First-principles data

| Compound | Space group | System | Theory | Average outward movement of the atoms coordinating the defect site [angstrom] | Largest host-atom relaxation distance [angstrom] |
|---|---|---|---|---|---|
| ordered Ga0.4Al0.6Sb | Cm, no. 8 | V_Al^{×} center (site 1 of 3), simulation box of 30 atoms | r2SCAN | -0.260 | 0.269 |
| ordered MoS0.25Se1.75 | P3m1, no. 156 | V_Mo^{×} center (site 4 of 4), simulation box of 36 atoms | r2SCAN+D3(BJ) | 0.086 | 0.237 |
| MgCd3S3Se | R3m | neutral Cd vacancy (next to 1 S and 3 Se), 32-atom cell | PBE | -0.147 | 0.209 |
| Sn2S3Se | P-1 | neutral S-on-Sn antisite (site 3 of 3), 24-atom cell | PBE+D3(BJ) | -0.032 | 0.353 |
| zinc-blende boron arsenide | - | V_As^{×} center, simulation box of 54 atoms | PBE | 0.131 | 0.131 |
| Mg2SiO4 | Pbam | neutral O vacancy (3-fold site), 28-atom cell | PBEsol | -0.037 | 0.068 |
| Sn2HfGeSi2N8 | Pm | neutral N vacancy (site 5 of 8), 28-atom cell | LDA | -0.098 | 0.277 |
| ordered In0.25Ga0.25Al0.5N | Cm, no. 8 | N_Ga^{×} center, simulation box of 32 atoms | PBEsol | 0.074 | 0.302 |
| InGa2N3 | P63mc | neutral N vacancy (next to 1 Ga and 3 In), 36-atom cell | PBEsol | -0.070 | 0.199 |
| Al2Ga4As5Sb | P3m1, no. 156 | As_Ga^{×} center (site 4 of 4), simulation box of 36 atoms | PBE | 0.124 | 0.131 |
| Cd2SSe | P-4m2 | neutral Se-on-Cd antisite, 32-atom cell | r2SCAN | 0.037 | 0.150 |
| ordered W0.5Mo0.5S1.5Te0.5 | P3m1, no. 156 | S_Mo^{×} center (site 1 of 2), simulation box of 36 atoms | PBE+D3(BJ) | 0.076 | 0.224 |
| BeMg2S2Se | P3m1 | neutral Se-on-S antisite (next to 3 Be and 1 Mg), 24-atom cell | r2SCAN | 0.084 | 0.115 |
| HfZrGe2O8 | I-4 | neutral Zr-on-Ge antisite (site 2 of 2), 24-atom cell | PBE | 0.169 | 0.175 |
| vacancy-ordered double perovskite cesium hafnium chloride | - | V_Cs^{×} center, simulation box of 36 atoms | PBEsol | 0.038 | 0.039 |
| GeSi2N4 | P21/m, no. 11 | Si_Ge^{×} center, simulation box of 28 atoms | PBEsol | -0.075 | 0.080 |
| ordered Mg0.6Zn0.4O | R-3m, no. 166 | V_Mg^{×} center (site 1 of 2), simulation box of 40 atoms | PBEsol | 0.135 | 0.173 |
| B2 ZnTi | Pm-3m, no. 221 | V_Ti^{×} center, simulation box of 32 atoms | PBE | -0.175 | 0.175 |
| wurtzite aluminum arsenide | P63mc, no. 186 | V_Al^{×} center, simulation box of 48 atoms | LDA | -0.275 | 0.306 |
| AlSrGe | P-6m2, no. 187 | V_Sr^{×} center, simulation box of 24 atoms | r2SCAN | -0.155 | 0.509 |
| In2Ca | P63/mmc, no. 194 | Ca_In^{×} center, simulation box of 36 atoms | PBEsol | 0.029 | 0.131 |
| InGaAsBi | Pmm2, no. 25 | In_Bi^{×} center, 32-atom simulation cell, +2.4% equibiaxial strain parallel to (100), a {100} plane of the underlying tetragonal lattice | PBE | -0.086 | 0.384 |
| ordered AlP0.25As0.5Sb0.25 | P3m1, no. 156 | V_Al^{×} center (next to 4 As), simulation box of 32 atoms | r2SCAN | -0.082 | 0.137 |
| Ta4GeC3 | P-43m | neutral C vacancy, 64-atom cell | r2SCAN | -0.095 | 0.102 |
| ordered In0.5Al0.5P0.5Sb0.5 | R3m, no. 160 | V_Al^{×} center, simulation box of 28 atoms | r2SCAN | -0.311 | 0.375 |
| CaNaHSiO4 | P21, no. 4 | V_Na^{×} center, simulation box of 32 atoms | PBEsol | 0.003 | 0.325 |
| In2AlPAs2 | Cm | neutral P vacancy, 36-atom cell | PBE | -0.196 | 0.617 |
| VTiHf2O8 | P2/m, no. 10 | Vac_O^{×} center (next to 1 Hf and 2 V), simulation box of 24 atoms | PBE | 0.255 | 0.318 |
| Ni2SrAs2 | I4/mmm, no. 139 | V_As^{×} center, +1.2% biaxial strain in the (001) plane of the ordered structure, 25-atom supercell | PBE | 0.565 | 0.572 |
| KTO | Pm-3m, no. 221 | V_Ta^{×} center, simulation box of 35 atoms | r2SCAN | 0.132 | 0.171 |
| NbSi2C3 | P3m1, no. 156 | Si_Nb^{×} center, simulation box of 24 atoms | PBEsol | -0.155 | 0.205 |
| AlInO3 | P63/mmc, no. 194 | V_Al^{×} center, simulation box of 30 atoms | PBEsol | 0.195 | 0.248 |